alpha-quartz SiO2 | r2SCAN | energy relative to the C2/c structure: -7.75 meV/atom